Ba2VCl6 in P21/c | HSE06 | computed smallest direct band-gap energy E$_{g}$,dir 4.41 eV
cubic AgIrY$_{2}$ in Fm-3m | r2SCAN | Im ε$_{inter}$ at ħω = 0.5 eV 49 | Im ε$_{inter}$ at ħω = 0.75 eV 58 | Im ε$_{inter}$ at ħω = 1 eV 21 | Im ε$_{inter}$ at ħω = 1.25 eV 9.6 | Im ε$_{inter}$ at ħω = 1.5 eV 8.0 | Im ε$_{inter}$ at ħω = 2 eV 9.7
tetragonal F$_{10}$Mg$_{3}$Rb$_{4}$ in I4/mmm | r2SCAN+SOC | energy separation of the spin-split valence bands 0.00 meV | valence-band spin-splitting strength α$_{v}$ 0.00 eV Å | CB spin splitting 0.00 meV | spin-splitting strength α in the conduction band 0.00 eV Å
monoclinic Nb$_{5}$O$_{15}$Sr$_{4}$ in C2/m | r2SCAN | ΔH$_{f}$ -3.12 eV atom⁻¹
K3TaPo2Se2 in Fmm2 | r2SCAN shifted to the HSE06 gap+SOC | RI (long-wavelength limit) 2.36 | high-frequency dielectric constant 5.55 | real part of the complex refractive index at 589 nm 2.72 | birefringence in the long-wavelength limit 0.190 | birefringence value (Δn) at λ = 589 nm 0.302 | direct absorption onset at α = 1 μm⁻¹ 1.65 eV
hexagonal SV in P-6m2 | r2SCAN+SOC | m$_{orb}$(V) for M ∥ c -0.004 μB | μ$_{orb}$ of V (spins ∥ b) -0.004 μB
orthorhombic MnNaPaS$_{4}$ in Imma | r2SCAN | average electron effective mass 9.20 m₀
tetragonal CMnPtTi$_{2}$ in P4/mmm | r2SCAN | Mn-site μ$_{spin}$ magnitude (incl. SOC) 2.90 μB
triclinic O$_{7}$P$_{4}$Se in P-1 | r2SCAN+rVV10 shifted to the HSE06 gap | direct absorption onset at α = 1 μm⁻¹ 4.74 eV | computed onset–gap separation (E$_{onset}$ − E$_{gap}$) 0.16 eV | direct absorption onset at α = 10 μm⁻¹ 4.88 eV | optical absorption coefficient for vertical transitions at a wavelength of 589 nm 0.00 per μm | maximum theoretical PV efficiency for a 0.5-micrometer-thick absorber (direct absorption only) 0.0 %
trigonal AsCdCl$_{6}$K in P312 | r2SCAN+rVV10 | Cl NQCC (absolute value) 22.0 MHz | highest-frequency Cl NQR line 12.4 MHz
monoclinic BiO$_{4}$Ru in Pc | r2SCAN | C46 -33.2 GPa
Mg6Pt2Au in P-3m1 | r2SCAN | platinum 5d density of states at the Fermi energy per eV per platinum atom 0.15 | gold 5d density of states at the Fermi energy per eV per gold atom 0.044
cubic EuH$_{6}$KMn in F-43m, recoil-free γ-ray resonance absorption by europium-151 | r2SCAN | Eu isomer shift relative to EuF$_{3}$ -11.5 mm/s | Eu quadrupole coupling constant -4.19 mm/s | electric field gradient V$_{zz}$ at Eu -3.34 ×10²¹ V/m² | EFG asymmetry (Eu) 0.01
CaMg2Ag2Sn2 in R-3m | r2SCAN | abs. cross section per particle volume (small sphere in water, 400–700 nm) 10 μm²/μm³ | abs. cross section per particle volume (small sphere in water, 700–1350 nm) 4.7 μm²/μm³
triclinic C$_{24}$H$_{32}$CdN$_{4}$O$_{14}$S$_{2}$ in P-1 | HSE06 | computed band gap 3.90 eV
Rb3LaV2O8 in P21/m | r2SCAN | mean net atomic charge of Rb from Bader analysis 0.86 e | mean net atomic charge of La from Bader analysis 2.24 e | mean net atomic charge of V from Bader analysis 2.21 e | mean net atomic charge of O from Bader analysis -1.16 e